Calculated properties

Task: estimate the HSE06 result for sodium nickel copper arsenide (Na2NiCuAs2) (P-6m2).
Answer: volume per atom 20.1 A^3/atom

Task: estimate the PET-OMat-S (machine-learned potential) result for gallium aluminum phosphide (GaAl3P4) (Amm2).
Answer: volume per atom 20.9 A^3/atom

Q: What does SCAN+rVV10 give for Br6 Mg1 Sb1 Tl1 (P-31m) (remark: doubtful: it relaxed to a cell whose proportions differ from the given one's by over 8%)?
A: The volume per atom is 33.6 A^3/atom.

Q: What does PBEsol give for barium manganese sulfide (Ba2MnS4) (Fmmm) (remark: not the ground state)?
A: The volume per atom is 23.2 A^3/atom.